Computed values

When orthorhombic Ir$_{4}$AgCu (#38) (+1.2% [010] uniaxial strain) is calculated with r2SCAN, the density of states within about 0.2 eV of the Fermi level is 1.188 states/eV per atom, the energy relative to the unstrained cell is 1.865 meV/atom and the uniaxial stress, positive in tension is 2.936 GPa.

We ran PBEsol on rhombohedral Ge$_{3}$Pb$_{3}$C$_{4}$ (#160) and found that its density of states within about 0.2 eV of the Fermi level is 0.315 states/eV per atom.

When tetragonal ScNb$_{2}$Al$_{4}$ (#139) (using the LuNb$_{2}$Al$_{4}$ cell parameters) is calculated with r2SCAN, the density of states within about 0.2 eV of the Fermi level is 0.413 states/eV per atom.

When tetragonal Zr$_{2}$CoPtCu$_{2}$Al$_{2}$ (#115) is calculated with HSE06, the density of states within about 0.2 eV of the Fermi level is 0.497 states/eV per atom.